First-principles data

With r2SCAN, we obtain for Rb2Ba2O3 (R-3m, rhombohedral) a bulk modulus K of 14 GPa.
Calculations on BaS4O13 (C2/c) with HSE06 yield a calculated direct band gap of 7.05 eV.